Simulation summary

amorphous InGaZnO4, O atom (neighbours Ga at 1.90 Å (which has 5 O), Ga at 1.91 Å (5 O), In at 2.16 Å (6 O), In at 2.26 Å (6 O)), defect-free, quenched sample 8; HSE06 ΔSCF on r2SCAN geometries (remark: not checked against measurements; a learned potential made the glass); XPS chemical shift ΔE_b of the O 1s level relative to its mean in the defect-free film 0.03 eV